Simulation summary

ωB97M-V/C-PCM//B3LYP-D4 gives the aqueous cleavage of the Si-O bond of SiF₃-OSi(CH₃)₃ (a cluster model of a silylated oxide or low-k film) by water (associative mechanism, in pure water, 3 extra water molecules treated explicitly) (remark: this method missed its lab check; no saddle was found, so a constrained structure stands in for it) a Gibbs free energy of the first transition state (Si-O bond formation) relative to the separated reactants at 25 °C of 40.9 kJ mol⁻¹.

ωB97M-V/SMD//B3LYP-D4 gives the wet-etch step in which aqueous F⁻ breaks the Ge-Si bond of the SiGe cluster model GeH₂(SiH₃)-SiH₃ (direct reaction in 1 M etchant without forming an adduct, 6 extra explicit solvent waters) (remark: this method missed its lab check; no saddle was found, so a constrained structure stands in for it) a ΔG(TS1) vs. separated reactants (Ge-F forms, Ge-Si breaks, 25 °C) of 158.8 kJ mol⁻¹ and a G_rel(TS2) at 25 °C (Ge–O bond making, isolated reactants = 0) of 161.0 kJ mol⁻¹.

LC-ωPBE-D3(BJ)/SMD//B3LYP-D4 gives H₂O₂-driven scission of the Hf–O bond of Hf(OH)₃–OTi(OH)₃, a cluster model of doped or mixed HfO₂, in aqueous solution without O–O scission (plus 3 explicit H2O, etchant conc. 1 M, route beginning with attachment of the incoming group to the metal) (remark: this method missed its lab check; includes the metal's uptake of water; the metal may hold too few waters; forms with a further bridge, which can be much lower, were left out) a Gibbs free energy of the first transition state (Hf-O bond formation) relative to the separated reactants at 25 °C of -16.5 kJ mol⁻¹, a free energy of intermediate 1 (bond not yet cleaved, new ligand other than water bound to the metal) at 25 °C with respect to the separated reactants of -41.1 kJ mol⁻¹, a relative Gibbs energy of TS2 (hydrogen transfer, 25 °C, separated reactants as zero) of -39.2 kJ mol⁻¹, a ΔG(separated reactants → Int2) at 25 °C, with the bond still intact and a new ligand other than water on the metal of -53.8 kJ mol⁻¹ and a ΔG‡ of TS3 (step with 2 H transfers) with respect to the separated reactants at 25 °C of -15.1 kJ mol⁻¹.

DLPNO-CCSD(T)/CBS//B3LYP-D4 plus ωB97M-V/SMD solvation predicts that Si–H bond oxidation in SiH₃-H by aqueous ClO⁻ (3 extra explicit H2O, [etchant] = 1 M, multistep oxidation pathway) (remark: this method missed its lab check; no saddle was found, so a constrained structure stands in for it) has a Gibbs free energy of the first transition state (Si-O bond formation) relative to the separated reactants at 25 °C of 59.9 kJ mol⁻¹.

PBE0-D3(BJ)/SMD//B3LYP-D4 gives H₃PO₄-mediated Si–O bond scission in the SiO₂ model cluster SiF₃-OSi(OH)₃ in water (1 M etchant, 6 more waters treated explicitly, associative channel) (remark: this method missed its lab check; no saddle was found, so a constrained structure stands in for it) a Gibbs free energy of the first transition state (Si-O bond formation) relative to the separated reactants at 25 °C of 22.5 kJ mol⁻¹.

LC-ωPBE-D3(BJ)/SMD//B3LYP-D4 predicts that the aqueous oxidation of the Si-Si bond of SiHF-Si on an edge of a ten-atom cage cut from silicon and capped with H, as on a (100) face (a cluster model of silicon) by peracetic acid with HF (3 further explicit waters, etchant at 1 mol/L, its parts already together, multistep oxidation) (remark: this method missed its lab check; in ωB97M-V/SMD it lies below a neighboring minimum, so is no barrier from that side) has a G(TS1) − G(separated reactants) for Si–O bond formation with H transfer at 25 °C of 41.7 kJ mol⁻¹.

r2SCAN-D4/SMD//B3LYP-D4 predicts that aqueous-phase oxidation of the Si-Si bond of SiH(OSiH₃)(SiH₃)-SiH₃ (Si native-oxide cluster model) by H₂O₂ + HF (extra explicit H2O: 3, etchant: 1 M and preassociated, oxidation: multistep) (remark: this method missed its lab check; in ωB97M-V/SMD it lies below a neighboring minimum, so is no barrier from that side) has a Gibbs energy change at 25 °C on going from the separated reactants to transition state 1 (Si-O formation accompanied by 2 H transfers) of 63.8 kJ mol⁻¹.

r2SCAN-D4/SMD//B3LYP-D4 predicts that the aqueous cleavage of the Si-O bond of Si(SiH3)3-OH (a cluster model of silicon) by acid hydrolysis with H3O⁺ (1 M etchant, 3 more waters treated explicitly, associative channel) (remark: this method missed its lab check; no saddle was found, so a constrained structure stands in for it; in ωB97M-V/SMD it lies below a neighboring minimum, so is no barrier from that side; probably too high, as the hydronium must stay beside the bond) has a Gibbs free energy of the first transition state (Si-O bond formation) relative to the separated reactants at 25 °C of 79.5 kJ mol⁻¹.

LC-ωPBE-D3(BJ)/SMD//B3LYP-D4 gives the aqueous cleavage of the Si-O bond of SiF3-OSiH3 (a cluster model of SiO2) by F⁻ (1 further explicit water, etchant at 1 mol/L, associative path) (remark: this method missed its lab check; no saddle was found, so a constrained structure stands in for it; with so few waters the separated reactants lie too high, so the etchant seems too reactive) a G(TS1) − G(separated reactants) for Si–O bond formation with H transfer at 25 °C of 30.4 kJ mol⁻¹.

ωB97M-V/SMD//B3LYP-D4 predicts that the cleavage of the Si–Si bond in the Si cluster model SiHF₂-SiH₃ by aqueous NH₂O⁻ (1 M etchant, 3 more waters treated explicitly, associative channel) (remark: this method missed its lab check; no saddle was found, so a constrained structure stands in for it) has a Gibbs free energy of the first transition state (Si-O bond formation) relative to the separated reactants at 25 °C of 23.3 kJ mol⁻¹.

r2SCAN-D4/SMD//B3LYP-D4 gives OH⁻-mediated Si–N bond breaking in the SiF₃-N(SiH₃)₂ cluster model of silicon nitride in water (1 M etchant, 6 more waters treated explicitly, associative channel) (remark: this method missed its lab check; no saddle was found, so a constrained structure stands in for it) a Gibbs energy change at 25 °C on going from the separated reactants to transition state 1 (Si-O formation accompanied by 2 H transfers) of 31.7 kJ mol⁻¹.

PBE0-D3(BJ)/SMD//B3LYP-D4 gives Si-O bond breaking by H2O, with assistance from H₃PO₄, in the water-solvated SiH₂(GeH₃)-OH cluster model of SiGe (1 M etchant, 3 more waters treated explicitly, associative channel) (remark: this method missed its lab check; in ωB97M-V/SMD it lies below a neighboring minimum, so is no barrier from that side) a G(TS1) − G(separated reactants) for Si–O bond formation with H transfer at 25 °C of 43.4 kJ mol⁻¹ and a Gibbs free energy ΔG at 25 °C of the second transition state, in which the Si–O bond breaks and H is transferred, referenced to infinitely separated reactants of 52.6 kJ mol⁻¹.